α-aluminum oxide, substitutional C impurity at the O site, q = 0, S = 1, approximate C2 symmetry
functional: r2SCAN on HSE06 geometries
total spin-up minus spin-down population of the Al atoms: 0.19 electrons
total spin-up minus spin-down population of the C atoms: 1.43 electrons
total spin-up minus spin-down population of the O atoms: 0.39 electrons

α-quartz SiO2 (P3221), Al on Si's site next to interstitial H, charge +1, spin 1/2, about C1 symmetry
functional: r2SCAN on HSE06 geometries
remark: HSE06, which gave the structure, may spread the hole too far
total spin-up minus spin-down population of the Al atoms: -0.01 electrons
total spin-up minus spin-down population of the H atoms: 0.00 electrons
total spin-up minus spin-down population of the O atoms: 1.03 electrons
total spin-up minus spin-down population of the Si atoms: -0.02 electrons

aluminum nitride (AlN), Al-on-N antisite defect, 0 charge state, spin-1, near-C_3v symmetry
functional: PBEsol on HSE06 geometries
total spin-up minus spin-down population of the Al atoms: 1.44 electrons
total spin-up minus spin-down population of the N atoms: 0.56 electrons

IGZO (InGaZnO4) (P2/m), substitutional Al impurity at the Ga site paired with a F interstitial defect, Ga and Zn arranged in rows, defect charge +2, total spin 3/2, approximate point group C1
functional: DFT-HSE06
total spin-up minus spin-down population of the Al atoms: -0.01 electrons
total spin-up minus spin-down population of the F atoms: 0.03 electrons
total spin-up minus spin-down population of the Ga atoms: -0.04 electrons
total spin-up minus spin-down population of the In atoms: -0.01 electrons
total spin-up minus spin-down population of the O atoms: 3.01 electrons
total spin-up minus spin-down population of the Zn atoms: 0.03 electrons